Simulation summary

## InGaSSe in Pmn2_1, orthorhombic
GLLB-SC results
harmonic average of the effective mass of holes over crystal directions: 0.797 m_0

## LaLuCu2O4 in P-3m1, trigonal
GAM results
remark: doubtful
harmonic average of the effective mass of holes over crystal directions: 3.224 m_0

## C18H10S4 in P-1, at 8 GPa
rVV10 results
harmonic average of the effective mass of holes over crystal directions: 0.565 m_0

## K2LaSbTe3S in Pm
AM05 results
harmonic average of the effective mass of holes over crystal directions: 1.044 m_0

## C4H5IN2O in P-1, triclinic
r2SCAN+D3(BJ) results
harmonic average of the effective mass of holes over crystal directions: 3.130 m_0

## CO2 in P42/mnm, at 2 GPa
TASK results
remark: doubtful
harmonic average of the effective mass of holes over crystal directions: 2.554 m_0

## C6H12Se2 in P-1, triclinic
rVV10 results
remark: doubtful
harmonic average of the effective mass of holes over crystal directions: 3.704 m_0

## TiSn4C5 in P3m1, trigonal
PBEsol results
harmonic average of the effective mass of holes over crystal directions: 0.453 m_0
median of the energy distribution of optical transitions: 4.329 eV